transition-state theory on optB88-vdW//r2SCAN+rVV10 predicts that the reaction O-H* + Mo(C6H6)2 → O-Mo(C6H6)(C6H6·H)* at a full inhibitor layer of (dimethylamino)trimethylsilane (bound by SiMe3(NMe2) + H* → SiC3H9* + C2H7N; 2.8 per nm²), less one molecule per cell, on non-crystalline SiO2 with 4.1 surface OH groups per square nanometer (1.45 nm² cell, gas at 10 Pa) (remark: not checked against measurements; one patch of a glass that a learned potential made; the slab has a lower form; with estimated vibrations) has an Arrhenius activation energy at 250 °C, relative to the adsorbed state of 1.98 eV, a log10 of the surface reaction rate constant relative to the adsorbed state, k in s⁻¹, T = 250 °C of -7.0 and a log10 of the rate constant of the reverse reaction in s⁻¹ at 250 °C of 1.0.
transition-state theory on rev-vdW-DF2//r2SCAN+rVV10 gives the reaction C3H9OSi* + H2 → C3H10OSi + H* at a full inhibitor layer of (dimethylamino)trimethylsilane (bound by SiMe3(NMe2) + H* → SiC3H9* + C2H7N; 3.4 per nm²) on non-crystalline TiO2 with 4.1 surface OH groups per square nanometer (1.46 nm² cell, gas at 10 Pa) (remark: r2SCAN+rVV10 missed its lab check on layers' densities and losses; one patch of a glass that a learned potential made) an Arrhenius activation energy at 250 °C, relative to the adsorbed state of 1.72 eV, a log10 of the surface reaction rate constant relative to the adsorbed state, k in s⁻¹, T = 250 °C of -5.7 and a lg of the reactive collision probability at the surface at 250 °C of -19.4.
transition-state theory on rev-vdW-DF2//r2SCAN+rVV10 gives the reaction O-H* + HfCl4 → O-HfCl3* + HCl at a full inhibitor layer of trimethoxy(phenyl)silane (bound by SiPh(OMe)3 + H* → SiC8H11O2* + CH4O; 2.5 per nm²), less one molecule per cell, on amorphous HfO2 with 6.7 OH per nm² (1.19 nm² cell, gas at 10 Pa) (remark: not checked against measurements; one patch of a glass that a learned potential made; the reference layer relaxed to a lower form; with estimated vibrations) an Arrhenius activation energy at 250 °C, relative to the adsorbed state of 1.62 eV, a log10 of the surface reaction rate constant relative to the adsorbed state, k in s⁻¹, T = 250 °C of -2.5, a log10 of the rate constant of the reverse reaction in s⁻¹ at 250 °C of 2.3, an Ea,des of the gaseous product at 250 °C (Arrhenius) of 0.30 eV, a log10 of the desorption rate constant of the gaseous product in s⁻¹ at 250 °C of 11.3 and a lg of the reactive collision probability at the surface at 250 °C of -0.5.
transition-state theory on rev-vdW-DF2//r2SCAN+rVV10 gives the reaction SiH2(NEt2)2 → SiH(NEt2)2* + H* (SiH2(NEt2)2 = bis(diethylamino)silane) at a full inhibitor layer of (dimethylamino)trimethylsilane (bound by SiMe3(NMe2) → SiC5H14N* + ½ H2; 1.9 per nm²) on pristine Ru(0001) (1.57 nm² cell, gas at 10 Pa) (remark: not checked against measurements; from a constrained structure, not a true saddle; the inhibitors move aside, over an unknown barrier; the rate leaves out the wait in a deeper state, so may be far too fast; the top may be a constrained point on the way into the layer; with estimated vibrations) an Arrhenius activation energy at 250 °C, relative to the adsorbed state of 0.74 eV, a log10 of the surface reaction rate constant relative to the adsorbed state, k in s⁻¹, T = 250 °C of 5.0, a log10 of the rate constant of the reverse reaction in s⁻¹ at 250 °C of -2.9 and a lg of the reactive collision probability at the surface at 250 °C of -10.5.
transition-state theory on rev-vdW-DF2//r2SCAN+rVV10 gives the reaction Ru(tmm)(CO)3 → Ru(tmm)(CO)2* + CO (Ru(tmm)(CO)3 = tricarbonyl(trimethylenemethane)ruthenium) at a full inhibitor layer of acetylacetone (enol) (bound by Hacac + OH* → C5H7O2* + H2O; 3.0 per nm²), less one molecule per cell, on hydroxylated ZrO2(-111) in the monoclinic phase, with 4.5 bridging OH/nm² (1.33 nm² cell, gas at 10 Pa) (remark: not checked against measurements; a spectator ligand has slipped on or left its metal; the reference layer relaxed to a lower form; with estimated vibrations) an Arrhenius activation energy at 250 °C, relative to the adsorbed state of 2.09 eV, a log10 of the surface reaction rate constant relative to the adsorbed state, k in s⁻¹, T = 250 °C of -7.2, a log10 of the rate constant of the reverse reaction in s⁻¹ at 250 °C of 10.4 and a lg of the reactive collision probability at the surface at 250 °C of -21.1.
transition-state theory on ωB97M-V//r2SCAN+rVV10 predicts that the reaction N-H* + HfCp(NMe2)3 → N-Hf(C5H5)(NMe2)2* + HNMe2 (HfCp(NMe2)3 = (cyclopentadienyl)tris(dimethylamido)hafnium) at a full inhibitor layer of trichloro(propyl)silane (bound by Si(nPr)Cl3 + H* → SiC3H7Cl2* + HCl; 2.6 per nm²) on a-Si3N4 with 4.3 NH2/nm² and 4.3 NH/nm² (1.16 nm² cell, gas at 10 Pa) (remark: not checked against measurements; from a constrained structure, not a true saddle; its edge-sharing tetrahedra may be unusually reactive; one patch of a glass that a learned potential made; the slab has a lower form; with estimated vibrations) has an Arrhenius activation energy at 250 °C, relative to the adsorbed state of 3.14 eV, a log10 of the surface reaction rate constant relative to the adsorbed state, k in s⁻¹, T = 250 °C of -19.3 and a lg of the reactive collision probability at the surface at 250 °C of -30.4.
transition-state theory on r2SCAN+rVV10 predicts that the reaction Ru(EtCp)* + H2 → RuH* + EtCpH on AlN(0001), with NH2 on three in four of the top Al atoms and NH3 on the rest, carrying the product of N-H* + Ru(EtCp)2 → N-Ru(EtCp)* + EtCpH (1.00 nm² cell, gas at 10 Pa) (remark: not checked against measurements; a higher saddle may lie on the way; the polar slab has an unscreened field; the precursor's own reaction is doubtful; the reference surface relaxed to a lower form) has an Arrhenius activation energy at 250 °C, relative to the adsorbed state of 1.37 eV, a log10 of the prefactor of the reaction from the adsorbed state in s⁻¹ at 250 °C of 9.8, a log10 of the surface reaction rate constant relative to the adsorbed state, k in s⁻¹, T = 250 °C of -3.4, a log10 of the rate constant of the reverse reaction in s⁻¹ at 250 °C of 10.2 and a log10 of the site-normalised forward rate (s⁻¹) at 250 °C, reverse step neglected of -10.8.
transition-state theory on optB88-vdW//r2SCAN+rVV10 predicts that the reaction [C5H4N]* + Ru(EtCp)2 → EtCp* + [C5H4N]Ru(EtCp)* (Ru(EtCp)2 = bis(ethylcyclopentadienyl)ruthenium) at a full inhibitor layer of pyridine (bound by pyridine → C5H4N* + ½ H2; 4.5 per nm²) on bare TiN(100) (1.78 nm² cell, gas at 10 Pa) (remark: not checked against measurements; from a constrained structure, not a true saddle; with estimated vibrations) has an Arrhenius activation energy at 250 °C, relative to the adsorbed state of 8.32 eV, a log10 of the surface reaction rate constant relative to the adsorbed state, k in s⁻¹, T = 250 °C of -66.7 and a lg of the reactive collision probability at the surface at 250 °C of -77.8.
transition-state theory on optB88-vdW//r2SCAN+rVV10 gives the reaction Hf(NMe2)4 → C8H23HfN4* + H* (by C-H scission; Hf(NMe2)4 = tetrakis(dimethylamido)hafnium) at a full inhibitor layer of butyl(dimethylamino)dimethylsilane (bound by SiMe2(nBu)(NMe2) → SiC8H20N* + ½ H2; 2.0 per nm²) on pristine W(110) (1.48 nm² cell, gas at 10 Pa) (remark: not checked against measurements; an unconfirmed saddle; the inhibitors move aside, over an unknown barrier; with estimated vibrations) an Arrhenius activation energy at 250 °C, relative to the adsorbed state of 1.43 eV, a log10 of the surface reaction rate constant relative to the adsorbed state, k in s⁻¹, T = 250 °C of -5.2, a log10 of the rate constant of the reverse reaction in s⁻¹ at 250 °C of 7.3 and a lg of the reactive collision probability at the surface at 250 °C of -13.8.
transition-state theory on optB88-vdW//r2SCAN+rVV10 gives the reaction O-H* + SiH3Cl → O-SiH3* + HCl on non-crystalline Al2O3 with 7.2 surface OH groups per square nanometer (1.11 nm² cell, gas at 10 Pa) (remark: r2SCAN+rVV10 missed its lab check on sticking probabilities; a higher saddle may lie on the way; includes a surface proton's move; one patch of a glass that a learned potential made; other bonds change too; the saddle may be that of another motion; the slab has a lower form) an Arrhenius activation energy at 250 °C, relative to the adsorbed state of 0.71 eV and a log10 of the surface reaction rate constant relative to the adsorbed state, k in s⁻¹, T = 250 °C of 5.7.
transition-state theory on rev-vdW-DF2//r2SCAN+rVV10 gives the reaction Hf(NMe2)4 → C8H23HfN4* + H* (by C-H scission; Hf(NMe2)4 = tetrakis(dimethylamido)hafnium) at a full inhibitor layer of acetic acid (bound by AcOH → C2H3O* + O* + ½ H2; 3.9 per nm²), less one molecule per cell, on bare Mo(110) (1.54 nm² cell, gas at 10 Pa) (remark: not checked against measurements; an unconfirmed saddle; with estimated vibrations) an Arrhenius activation energy at 250 °C, relative to the adsorbed state of 0.27 eV, a log10 of the surface reaction rate constant relative to the adsorbed state, k in s⁻¹, T = 250 °C of 10.5, a log10 of the rate constant of the reverse reaction in s⁻¹ at 250 °C of 1.6 and a lg of the reactive collision probability at the surface at 250 °C of -0.1.
transition-state theory on r2SCAN+rVV10 predicts that the reaction [C4H9S]* + Hf(NMe2)4 → NMe2* + [C4H9S]Hf(NMe2)3 (Hf(NMe2)4 = tetrakis(dimethylamido)hafnium) at a full inhibitor layer of butanethiol (bound by BuSH → C4H9S* + ½ H2; 6.1 per nm²) on pristine Cu(111) (1.48 nm² cell, gas at 10 Pa) (remark: not checked against measurements; a surface atom is drawn up, over an unknown barrier; an inhibitor lifts off the surface, over an unknown barrier; from a constrained structure, not a true saddle; includes a rearrangement of the surface; the top may be a constrained point on the way into the layer; with estimated vibrations) has an Arrhenius activation energy at 250 °C, relative to the adsorbed state of 3.49 eV, a log10 of the prefactor of the reaction from the adsorbed state in s⁻¹ at 250 °C of 9.9, a log10 of the surface reaction rate constant relative to the adsorbed state, k in s⁻¹, T = 250 °C of -23.7 and a lg of the reactive collision probability at the surface at 250 °C of -39.3.
transition-state theory on optB88-vdW//r2SCAN+rVV10 gives the reaction [C2H5O]* + HfCl4 → Cl* + [C2H5O]HfCl3 at a full inhibitor layer of ethanol (bound by EtOH + OH* → C2H5O* + H2O; 5.6 per nm²) on Cu2O(100) with 5.6 bridging OH per 100 Å² (model for the native oxide on copper) (1.43 nm² cell, gas at 10 Pa) (remark: not checked against measurements; a higher saddle may lie on the way; an unconfirmed saddle; with estimated vibrations) an Arrhenius activation energy at 250 °C, relative to the adsorbed state of 0.92 eV, a log10 of the surface reaction rate constant relative to the adsorbed state, k in s⁻¹, T = 250 °C of 3.7 and a lg of the reactive collision probability at the surface at 250 °C of -9.4.
transition-state theory on HSE06-D3(BJ)//r2SCAN+rVV10 gives the reaction N-H* + Ru(EtCp)2 → N-Ru(EtCp)* + EtCpH (Ru(EtCp)2 = bis(ethylcyclopentadienyl)ruthenium) on amorphous Si2N2O surface model with NH2, OH and NH groups at respective areal densities of 1.7, 3.4 and 3.4 nm⁻² (1.18 nm² cell, gas at 10 Pa) (remark: r2SCAN+rVV10 missed its lab check on sticking probabilities; its edge-sharing tetrahedra may be unusually reactive; one patch of a glass that a learned potential made; the slab has a lower form; with estimated vibrations) an Arrhenius activation energy at 250 °C, relative to the adsorbed state of 2.30 eV, a log10 of the surface reaction rate constant relative to the adsorbed state, k in s⁻¹, T = 250 °C of -10.2, a log10 of the rate constant of the reverse reaction in s⁻¹ at 250 °C of 8.7 and a lg of the reactive collision probability at the surface at 250 °C of -19.3.
transition-state theory on r2SCAN+rVV10 predicts that the reaction Ru(EtCp)2 → Ru(EtCp)* + EtCp* (Ru(EtCp)2 = bis(ethylcyclopentadienyl)ruthenium) on bare Co(0001) (0.84 nm² cell, gas at 10 Pa) (remark: this method missed its lab check on sticking probabilities; a higher saddle may lie on the way; a lower, reacted state exists; crowded by its periodic images) has an Arrhenius activation energy at 250 °C, relative to the adsorbed state of 0.63 eV, a log10 of the prefactor of the reaction from the adsorbed state in s⁻¹ at 250 °C of 12.4, a log10 of the surface reaction rate constant relative to the adsorbed state, k in s⁻¹, T = 250 °C of 6.3, a log10 of the rate constant of the reverse reaction in s⁻¹ at 250 °C of -2.0 and a log10 of the site-normalised forward rate (s⁻¹) at 250 °C, reverse step neglected of 4.1.
transition-state theory on HSE06-D3(BJ)//r2SCAN+rVV10 gives the reaction [C2H5O]* + MoCl5 → Cl* + [C2H5O]MoCl4 at a full inhibitor layer of ethanol (bound by EtOH + OH* → C2H5O* + H2O; 4.7 per nm²), less one molecule per cell, on non-crystalline Ta2O5 with 4.7 surface OH groups per square nanometer (1.27 nm² cell, gas at 10 Pa) (remark: not checked against measurements; from a constrained structure, not a true saddle; one patch of a glass that a learned potential made; the slab has a lower form; the top may be a constrained point on the way into the layer; with estimated vibrations) an Arrhenius activation energy at 400 °C, relative to the adsorbed state of 0.79 eV, a log10 of the surface reaction rate constant relative to the adsorbed state, k in s⁻¹, T = 400 °C of 6.7 and a lg of the reactive collision probability at the surface at 400 °C of -1.9.